DFT results

When Zr4Fe2N (zirconium iron nitride) in Fd-3m, No. 227 is calculated with DFT (r2SCAN), the volume scaling exponent of the magnetic moment is 1.53 and the bulk modulus is 135 GPa.

We ran DFT (r2SCAN) on Cr3GeC2 in P63/mmc, No. 194 and found that its volume scaling exponent of the magnetic moment is 1.45 and its bulk modulus is 148 GPa.

When Y2MgCo2 intermetallic in Immm, No. 71 is calculated with DFT (r2SCAN), the volume scaling exponent of the magnetic moment is 2.12 and the bulk modulus is 62.7 GPa.

When Fe2Zn3 intermetallic in I4/mmm, No. 139 is calculated with DFT (r2SCAN), the volume scaling exponent of the magnetic moment is 0.64 and the bulk modulus is 124 GPa.